DFT results

| Crystal | Space group | Case | Functional | Remark | b(⁹¹Zr) (axial hf coupling, A∥ = a + 2b) [MHz] |
|---|---|---|---|---|---|
| monoclinic ZrO2 | P21/c | Si on Zr's site next to Sr on Zr's site, charge -1, spin 1/2, about C1 symmetry, nucleus: Zr with 7 O at 2.03 to 2.24 Å, 2.21 Å from the atom with the most spin | HSE06 | this charge is never the stable one; the isotropic part lacks core polarization | 0.48 |
| HfZrO4 | Pc | F on O's site next to N on O's site, polar orthorhombic phase, Hf and Zr in alternate (001) planes, charge -1, spin 1/2, on the O site with 1 Hf and 2 Zr at a mean 2.11 Å and the O site with 2 Hf and 2 Zr at a mean 2.19 Å, about C1 symmetry, nucleus: Zr with 6 O at 2.11 to 2.41 Å and 1 F at 2.17 Å, with the most spin | HSE06 | hardly checked against measurements for such a metal; the orbital term is left out, and may be large; the isotropic part lacks core polarization | -13.0 |